* elementary step HCOOH* → HCOO* + H* on the Ru(0001) surface precovered by 1.9 chd nm⁻², 1.59 nm² cell, chd: 1,3-cyclohexadiene: RPBE//rev-vdW-DF2 (remark: not checked against measurements) ΔrE for separately adsorbed species -1.04 eV
* reaction of adsorbed ZrF4 with adsorbed AlCl3 to adsorbed AlCl3F and adsorbed ZrF3 on Al-terminated D0₂₃-ZrAl3(110): optB88-vdW//rev-vdW-DF2 (remark: this method puts whole depositions too far uphill) ΔrE for separately adsorbed species 0.92 eV
* SiClI* dissociation to SiCl* + I* on the Ti5Si3(0001) surface exposing both Si and Ti: rev-vdW-DF2 (remark: not checked against measurements; the program warned about an electronic state) ΔrE for separately adsorbed species -0.87 eV
* reaction H2O2* → 2 OH* on Ir(111) precovered with 1.9 hfac per nm², 1.61 nm² cell, hfac: hexafluoroacetylacetonate: RPBE//rev-vdW-DF2 (remark: not checked against measurements; an adsorbed state may be short-lived; the layer rearranges into a higher form than its reference, and a lower one may exist) ΔrE for separately adsorbed species -1.92 eV
* bond scission in adsorbed CH3NCHC(CH2)OH yielding CH3NCHC(CH2)O* + H* on the Ni/Si termination of NiSi(010) (Miller indices for b < a < c): rev-vdW-DF2 (remark: not checked against measurements) ΔrE for separately adsorbed species -0.87 eV
* Pt(CH2CHCH2)* + O* → Pt(CH2CHCH)* + OH* step on the (111) surface of Pt: rev-vdW-DF2 (remark: this method puts whole depositions too far uphill) ΔrE for separately adsorbed species 0.26 eV
* CH2CH* → CH2* + CH* on Co/Si-terminated CoSi2(110): optB88-vdW//rev-vdW-DF2 (remark: not checked against measurements) ΔrE for separately adsorbed species -0.04 eV
* the reaction Al(N(CH3)2)Cl2* → AlCl2* + N(CH3)2* on Al/Cu-terminated η2-CuAl(001) (axes b < c < a): RPBE//rev-vdW-DF2 (remark: this method puts whole depositions too far uphill) ΔrE for separately adsorbed species 0.71 eV